Calculated properties

Compound & Space group & Case & Theory & Remark & Result \\
\hline
wurtzite gallium nitride & P6_3mc & Co replacing Ga, charge 0, spin 2, about Cs symmetry, nucleus: Ga with 4 N at 1.94 to 1.95 Å, 3.18 Å from the atom with the most spin, mean of 2 alike, the higher in isotropic coupling's size of 2 such & PBEsol on HSE06 geometries & not a gapped ground state in this method & quadrupole coupling eQVzz/h of ⁶⁹Ga -2.16 MHz; net spin on the atom (in its Voronoi cell) 0.012 electrons \\
IGZO & P2/m & Re replacing Ga, Ga and Zn ordered in rows, charge +3, spin 1/2, about Cs symmetry, nucleus: Ga with 4 O at 1.84 to 1.93 Å, 3.29 Å from the atom with the most spin & DFT-HSE06 & - & quadrupole coupling eQVzz/h of ⁶⁹Ga 16.1 MHz; field-gradient asymmetry η 0.51; net spin on the atom (in its Voronoi cell) 0.008 electrons; net s spin on the atom (in its PAW sphere) 0.003 electrons; net p spin on the atom (in its PAW sphere) 0.004 electrons; net d spin on the atom (in its PAW sphere) 0.001 electrons \\
beta-gallium oxide & C2/m & complex formed by H at an interstitial site and Fe replacing Ga, charge +1, spin 5/2, on the Ga site with 6 O at a mean 2.00 Å, about Cs symmetry, nucleus: Ga with 4 O at 1.83 to 1.85 Å, 3.31 Å from the atom with the most spin, mean of 2 alike & DD-PBE0 on HSE06 geometries & - & quadrupole coupling eQVzz/h of ⁶⁹Ga 15.0 MHz; net spin on the atom (in its Voronoi cell) 0.006 electrons \\